Computed values

| formula | symmetry | case | method | work function [eV] |
|---|---|---|---|---|
| Zr3GeO | Cmcm | (100) surface, 7.0 Å film | PBEsol | 3.21 |
| Au2EuGe2(100) | I4/mmm | 4.4 Å film | HISS | 4.30 |